DFT results

Within r2SCAN meta-GGA, TiRuSb [Pnma] is found to have a ρλ along the worst axis of 20.8 ×10⁻¹⁶ Ω m².

Nb13Ru3 [Amm2] was studied in r2SCAN meta-GGA, where its CIE 1976 lightness equals 84, its a* equals 0.00, its CIE 1976 b* coordinate equals 4 and its C* (CIELAB color) equals 4.

Sr₃Sb₂ [I-42d] was studied in r²SCAN+rVV10, where its minimum strontium–antimony bond distance d_min equals 3.24 angstrom.

Within r²SCAN+rVV10, LaAuBi₂ [P4/nmm] is found to have a DOS at the Fermi level (SOC included) of 0.32 per eV per atom.